Simulation summary

Q: What does HSE06 give for Sn on Si's site next to interstitial Li in alpha-quartz SiO2 (P3221) (in its lowest form at each charge) (remark: the supercell may bias an open shell's anisotropy; not checked against measurements)?
A: The rate of change of formation energy with (001) in-plane biaxial tensile strain at charge 0 is -156 meV/%, the strain derivative of the defect formation energy for uniaxial stress along [100] (tensile strain positive), charge state 0, minimum over defect orientations is -110 meV/% and the rate of change of the formation energy with uniaxial-stress tensile strain along [100], q = 0, highest value over orientations is -38 meV/%.

Task: estimate the DD-r2SCAN result for the Sn_Hf-W_Hf associate in monoclinic HfO2 (lowest formation energy configuration for each q) (remark: the supercell may bias an open shell's anisotropy; not checked against measurements).
Answer: rate of change of the formation energy with equibiaxial tensile strain in (001), charge +1, Fermi level at the top of the valence band 172 meV/% and ∂E_form/∂ε for [100] uniaxial loading with free lateral relaxation, tensile strain positive, charge +1, Fermi energy at the VBM 62 meV/%